Computed values

1. CrMg₆O₈V (P4/mmm): r2SCAN+U formation enthalpy -2.7 eV per atom
2. AlCl₄ (P1̄): r2SCAN+rVV10 density of states effective mass for electrons 22 m_e, effective density of states in the conduction band at 300 K 2.5e+21 cm⁻³, splitting between the lowest and second-lowest conduction bands 1.69 eV, valence-band hole effective mass 3.4 m_e, density of states effective mass of holes 3.7 m_e, valence-band effective DOS at 300 K 1.8e+20 cm⁻³
3. AsBrF₆Hg (P1): r2SCAN+rVV10 density of states effective mass for electrons 0.60 m_e, effective density of states in the conduction band at 300 K 1.2e+19 cm⁻³, splitting between the lowest and second-lowest conduction bands 3.13 eV, valence-band hole effective mass 6.8 m_e, density of states effective mass of holes 12 m_e, valence-band effective DOS at 300 K 1e+21 cm⁻³
4. La3Cu4P4 (Immm): r²SCAN nearest-neighbour Cu–P distance 2.31 Å, nearest-neighbour La–Cu distance 3.09 Å, nearest-neighbour La–P distance 3.12 Å
5. BaCdP₂Yb (Cmc2₁): r2SCAN+rVV10 density of electronic states at ε_F 0.20 per eV per atom
6. AlC₃Sc₃ (Pnma): r²SCAN b-axis electron effective mass 0.13 m_e, electron effective mass along [001] 0.80 m_e, electron effective mass along the a axis 1.3 m_e
7. BaCsLiO₇P₂ (P2₁/c): HSE06 computed minimum vertical gap between the valence and conduction bands 6.71 eV, computed band gap including spin-orbit coupling 6.71 eV
8. Sr2Ca3 (Ibam): r²SCAN ρλ figure of merit along the worst transport axis 52.7 ×10⁻¹⁶ Ω m², current spin polarisation P -22 %
9. CLa₆N₂O₂ (C2/m): r²SCAN formation enthalpy -1.7 eV per atom
10. Sr5LaTe6 (C2/m): r2SCAN+rVV10 C11 70.8 GPa, C12 20.0 GPa, C13 29.6 GPa, C22 71.3 GPa, C23 29.8 GPa, C33 61.2 GPa
11. Au₄Cu₂Ni (I4/mmm): r²SCAN magnitude of the Cu quadrupole coupling constant 8.23 MHz, maximum copper nuclear quadrupole resonance (NQR) frequency 4.15 MHz
12. AlAuCu₂ (Pmmn): r²SCAN C44 34.2 GPa, C55 60.6 GPa, C66 36.2 GPa